Calculated properties

When the etch step (*Ge)(*Si)(*SiH)SiF + HF(g) → (*Si)(*SiH)SiF2 + *GeH (HF breaking the Si-Ge back bond; Ge in place of one of the site's Si neighbours) on Si(100) 2×1 with both atoms of every dimer bearing one H (A = 1.18 nm² per surface cell) is calculated with r2SCAN+rVV10 (remark: not checked against measurements), the energy of adsorption before the reaction step (negative if bound) is -0.38 eV and the E(product) − E(separated reactants) is -0.72 eV.

When the etch step (*O)2Si(OH)2 + SF4(g) → (*O)2SiF(OH) + SF3(OH)(g) (SF4 replacing OH) on α-quartz SiO2(0001) with 9.7 geminal silanols per nm² (1.44 nm² cell) is calculated with rev-vdW-DF2//r2SCAN+rVV10 (remark: not checked against measurements), the energy of adsorption before the reaction step (negative if bound) is -0.24 eV, the ΔE (separated reactants → separated products) is -0.27 eV, the energy of the separated products relative to the separated reactants, at the most favourable site found is -0.36 eV, the E(adsorbed products) − E(separated reactants) is -0.17 eV and the desorption energy of the gaseous reaction product is -0.10 eV.